With SG4, we obtain for the Rh-Pd-Al compound Rh₄PdAl₅ (P4/mmm) a density of states within about 0.2 eV of the Fermi level of 0.264 states/eV per atom. Calculations on the (10-10) surface of SrIn5 (P6/mmm) (4.5 Å film) with GGA-PBEsol (remark: doubtful) yield a density of states within about 0.2 eV of the Fermi level of 0.524 states/eV per atom. With r2SCAN+SOC, we obtain for the (10-10) surface of Sc4Pd2AuGa (R-3m) (6.7 Å film) a density of states within about 0.2 eV of the Fermi level of 0.621 states/eV per atom. With r²SCAN, we obtain for the (001) facet of lanthanum nickel germanide (La₃Ni₃Ge₂) (Cmcm) (film thickness 7.9 Å) a density of states within about 0.2 eV of the Fermi level of 0.893 states/eV per atom. Calculations on the (110) facet of Mg-Zr-Pt-Pd compound MgZrPtPd (F-43m) (film thickness 6.9 Å) with r2SCAN+D3(BJ)+SOC (remark: doubtful) yield a density of states within about 0.2 eV of the Fermi level of 0.664 states/eV per atom. With r²SCAN, we obtain for the (11-20) facet of Ag-Cu-Al compound AgCu₃Al₂ (P3m1) (film thickness 4.1 Å) a density of states within about 0.2 eV of the Fermi level of 0.495 states/eV per atom. Calculations on the (110) facet of Y-Ag-Cu compound YAgCu (I4mm) (film thickness 10.0 Å) with OFR2 yield a density of states within about 0.2 eV of the Fermi level of 0.538 states/eV per atom. With r²SCAN, we obtain for the Ti-Mo-Au compound Ti₂MoAu (P4/mmm) a density of states within about 0.2 eV of the Fermi level of 0.768 states/eV per atom and a mean Fermi velocity of 3.658 10⁵ m/s. Calculations on the (0001) facet of calcium palladium silicide (Ca₂Pd₆Si) (R-3m) (film thickness 15.1 Å) with r²SCAN yield a density of states within about 0.2 eV of the Fermi level of 0.311 states/eV per atom. With WC, we obtain for the (100) facet of Ag-Cu compound Ag₂Cu₃ (P4/mmm) (film thickness 9.8 Å) a density of states within about 0.2 eV of the Fermi level of 0.316 states/eV per atom. With LDA, we obtain for a film with its surfaces parallel to the (110) planes of Pt-Au compound PtAu₃ (t_film ≈ 8 Å, surface ∥ parent {100}_cubic, outermost Au → Cu) a density of states within about 0.2 eV of the Fermi level of 0.463 states/eV per atom. Calculations on the (010) surface of PdGa3Sn (P21/m) (7.8 Å film) with HSE yield a density of states within about 0.2 eV of the Fermi level of 0.209 states/eV per atom. Calculations on the (110) surface of FeCoPt (I4mm) (9.5 Å film) with HSE yield a density of states within about 0.2 eV of the Fermi level of 0.309 states/eV per atom, a spin polarisation near the Fermi level of -46.07 % and a largest spin moment on one atom of 3.515 μB. Calculations on the SrRu₂GeAs(100) surface (I4mm) (film thickness 8.5 Å) with MS-PBEl yield a density of states within about 0.2 eV of the Fermi level of 0.743 states/eV per atom. With r2SCAN+rVV10, we obtain for Nb2IrPd (P4/mmm) a density of states within about 0.2 eV of the Fermi level of 0.745 states/eV per atom and a mean Fermi velocity of 5.388 10⁵ m/s. Calculations on a film with its surfaces parallel to the (100) planes of Mg-Pt-Ga compound Mg₄Pt₂Ga₃ (thickness t ≈ 14 Å (ordered-cell indices)) with r²SCAN yield a density of states within about 0.2 eV of the Fermi level of 0.252 states/eV per atom. Calculations on the (10-10) facet of W-Ru compound WRu₅ (P-62m) (film thickness 16.3 Å) with GGA-PBEsol yield a density of states within about 0.2 eV of the Fermi level of 1.039 states/eV per atom. Calculations on La₃Te₂S (P-3m1) with TASK yield a density of states within about 0.2 eV of the Fermi level of 0.607 states/eV per atom. With r2SCAN+rVV10, we obtain for the L21 TaNi₂Al(110) surface (film thickness 12.6 Å) a density of states within about 0.2 eV of the Fermi level of 0.599 states/eV per atom. Calculations on the (11-20) facet of Sr-Ir-Cu-Zn compound SrIrCuZn (R3m) (film thickness 4.3 Å) with HSE yield a density of states within about 0.2 eV of the Fermi level of 0.402 states/eV per atom. Calculations on a film with its surfaces parallel to the (100) planes of barium nickel silicide (BaNi₂Si) (thickness ~10 Å, Ca replacing the outermost Ba atoms) with r²SCAN yield a density of states within about 0.2 eV of the Fermi level of 0.498 states/eV per atom. Calculations on the (110) facet of Ir-Co-Ni-Al compound IrCo₂Ni₂Al₅ (P4mm) (film thickness 6.1 Å) with GGA-PBEsol yield a density of states within about 0.2 eV of the Fermi level of 0.561 states/eV per atom, a spin polarisation near the Fermi level of -3.86 % and a largest spin moment on one atom of 0.186 μB. With mTASK, we obtain for the (100) facet of La-Pd-Ag compound La₄Pd₂Ag₅ (P2/m) (film thickness 22.1 Å) a density of states within about 0.2 eV of the Fermi level of 0.593 states/eV per atom. Calculations on the (100) facet of Ca-Mg-Ga-Al compound CaMgGa₂Al (I-4m2) (film thickness 4.2 Å) with r2SCAN+rVV10 yield a density of states within about 0.2 eV of the Fermi level of 0.435 states/eV per atom.